Calculations on RbPbCo2Cl8 [R-3] with r2SCAN+U+rVV10 yield a site moments (Pb) of 0.07 μB and a site moments (Co) of 2.60 μB.